First-principles data

Task: estimate the r²SCAN result for In-site Ru in φ-AgIn<sub>2</sub> (I4/mcm) (1/16 substitution) (remark: doubtful: the cells may differ in a second way, such as a distortion that only some of them made, so their differences needn't come from the stated change).
Answer: average of the 15 shortest interatomic distances from the doping site 3.346 angstrom